Calculated properties

compound  theory  remark  thermochemical threshold energy at 0 K [eV]
dissociative attachment process e + WO$_2$I$_2$ → I + WO$_2$I⁻ in the gas phase  r2SCAN-D4//ωB97X-D3(BJ)  not checked against measurements; includes a large, rough spin-orbit shift  0.90